CeCsSSe in P-6m2
functional: r²SCAN+rVV10
Nv at 300 K: 2.5e+21 cm^-3
valence-band separation Ev1 − Ev2 within the VBM spin channel: 0.00 eV
splitting between the highest spin-up and highest spin-down valence states: 1.77 eV

AuIn₂Te₄ in P3m1
functional: r²SCAN+rVV10
average volume of gold atoms by Bader partitioning: 28.1 Å3
average volume of indium atoms by Bader partitioning: 22.3 Å3
average volume of tellurium atoms by Bader partitioning: 39.3 Å3

NbNiSn in F-43m
functional: r²SCAN
remark: metallic, and in good metals electrons carry most of the heat
electronic thermal conductivity from the Wiedemann–Franz law at 300 K: 9.6 W/m-K
K/G: 2.22
longitudinal sound velocity: 5.44 km s⁻¹
shear sound velocity: 2.89 km s⁻¹
average sound velocity: 3.23 km s⁻¹
θD: 368 K
amorphous limit of the lattice thermal conductivity: 0.92 W/m-K

Cl₆KSnV in P312
functional: r²SCAN+U+rVV10 shifted to the HSE06 gap
computed absorption onset relative to the band gap: 0.03 eV
E_onset (direct absorption, α = 10/μm): 1.85 eV
ideal solar cell efficiency for a 0.5 μm thick absorber with direct absorption only: 22.1 %